When an adatom of titanium on the D022-ordered Al$_3$Ti(001) surface terminated by aluminum (ideal surface with the energetically preferred termination) is calculated with RPBE (remark: not checked against measurements; its lowest form is Ti on Al's site plus Al adatom; uses lower magnetic states in which it wasn't relaxed), the effective formation energy with chemical potentials set by the stoichiometric bulk crystal at 300 °C is 1.54 eV.

When the Ni self-interstitial in trigonal Al$_3$Ni$_2$ [P-3m1, no. 164] is calculated with r2SCAN meta-GGA (remark: not checked against measurements), the E$_f$,eff (300 °C, stoichiometric composition) is 0.57 eV.

We ran DFT (PBEsol) on paired Au and Al vacancies in cubic Al$_2$Au [Fm-3m, no. 225] (remark: the same calculation in r2SCAN missed its lab check on diffusion in compounds) and found that its E$_f$,eff (300 °C, stoichiometric composition) is 3.36 eV.

We ran RPBE on the Al adatom on the Al/Ni-terminated (211) surface of CsCl-type NiAl (ideal bulk-truncated surface) (remark: not checked against measurements) and found that its effective formation energy with chemical potentials set by the stoichiometric bulk crystal at 300 °C is 0.34 eV.

We ran DFT (PBEsol) on an Al vacancy in tetragonal TaAl$_3$ [I4/mmm, no. 139] (Strukturbericht D0_22) (remark: the same calculation in r2SCAN missed its lab check on diffusion in compounds) and found that its E$_f$,eff (300 °C, stoichiometric composition) is 1.60 eV.

We ran RPBE on the Ni vacancy on Si-terminated fluorite NiSi2(111) (ideal surface with the energetically preferred termination) (remark: not checked against measurements; which defect holds an off-stoichiometry is unsure; a lower form of the defect may exist; this ideal face wouldn't be stable in equilibrium) and found that its effective formation energy with chemical potentials set by the stoichiometric bulk crystal at 300 °C is 0.76 eV.

When a Pt vacancy in tetragonal Pt$_2$Si [I4/mmm, no. 139] is calculated with r2SCAN meta-GGA (remark: this method missed its lab check on diffusion in compounds), the E$_f$,eff (300 °C, stoichiometric composition) is 1.16 eV.

When the Al vacancy on Al-terminated D022 Al3Nb(001) (ideal cut, lowest-energy termination) is calculated with RPBE (remark: not checked against measurements; this ideal face wouldn't be stable in equilibrium), the effective formation energy with chemical potentials set by the stoichiometric bulk crystal at 300 °C is -0.09 eV.

We ran r2SCAN meta-GGA on the Al adatom on Al-terminated CsCl-type OsAl(111) (ideal cut, lowest-energy termination) (remark: not checked against measurements; this ideal face wouldn't be stable in equilibrium; uses lower magnetic states in which it wasn't relaxed) and found that its effective formation energy with chemical potentials set by the stoichiometric bulk crystal at 300 °C is -1.03 eV.

We ran r2SCAN meta-GGA on the Al vacancy on Ca-terminated C15 Al2Ca(311) (ideal cut, lowest-energy termination) (remark: not checked against measurements; this ideal face wouldn't be stable in equilibrium) and found that its effective formation energy with chemical potentials set by the stoichiometric bulk crystal at 300 °C is 0.26 eV.

We ran DFT (PBEsol) on the Al vacancy on Al/Cu-terminated C2/m CuAl(20-1) (ideal cut, cell with β = 125°) (remark: not checked against measurements; a lower form of the defect may exist; another, rearranged cut of this plane is lower; this ideal face wouldn't be stable in equilibrium) and found that its effective formation energy with chemical potentials set by the stoichiometric bulk crystal at 300 °C is 1.01 eV.

When the Co vacancy on Si-terminated fluorite CoSi2(311) (ideal cut, lowest-energy termination) is calculated with r2SCAN meta-GGA (remark: not checked against measurements; a lower form of the defect may exist; may depend on the cell's size; this ideal face wouldn't be stable in equilibrium), the effective formation energy with chemical potentials set by the stoichiometric bulk crystal at 300 °C is -0.06 eV.